First-principles data

non-crystalline silicon oxycarbide containing 9 atom % C but no H (simulation cell Si42C10O64), reaction Si-C + NH3 → Si-NH2 + H-C of one molecule with one Si-C bond, one typical bond, r(Si–C) = 1.89 Å, CN(attacked Si) = 2 O + 2 C, CN(leaving C) = 4 Si, θ at C = 84°, 103°, 112° relative to the bond
functional: r²SCAN+rVV10
remark: not checked against measurements; the glass is a bond-switching model; other bonds change too
initial-state energy (molecule next to the bond) referenced to the free gas and the bare glass: 0.45 eV

amorphous Al2O3 with 7.2 OH/nm², reaction O-H* + Hf(MeCp)2Me2 → O-Hf(MeCp)2Me* + CH4 (Hf(MeCp)2Me2 = dimethylbis(methylcyclopentadienyl)hafnium), in-plane cell area 2.22 nm², pressure of the gas 10 Pa
functional: transition-state theory on optB88-vdW//r²SCAN+rVV10
remark: r2SCAN+rVV10 missed its lab check on sticking probabilities; includes a surface proton's move; one patch of a glass that a learned potential made; the slab has a lower form
activation energy of the reaction from the adsorbed state, from the local Arrhenius slope at 250 °C: 0.20 eV
log10 of the surface reaction rate constant relative to the adsorbed state, k in s⁻¹, T = 250 °C: 9.1

wurtzite AlN (P63mc), Re on Al's site, charge +2, 2 unpaired electrons, no free-carrier scattering, 1e20 defects/cm³, averaged over directions
functional: PBEsol (partly with r²SCAN force constants) + T-matrix and Boltzmann transport
remark: the same calculation in r2SCAN missed its lab check on dopants that give free carriers; the defect's scattering is probably a little low; leaves out scattering by the defect's spin or reorientation
drop in κ_lat at room temperature: 71 %
increase in thermal resistivity at room temperature: 7.8 m K/kW

NaCl-type ZrP, r²SCAN geometry
functional: LAK + Boltzmann transport with a constant mean free path
remark: the same calculation in r2SCAN missed its lab check
apparent Hall density at T = 295 K based on the magnitude of the average R_H: 3.34 ×10²² cm⁻³
μ_Hall/ℓ (T = 295 K, MFP ℓ in nm): 1.97 cm²/(V s)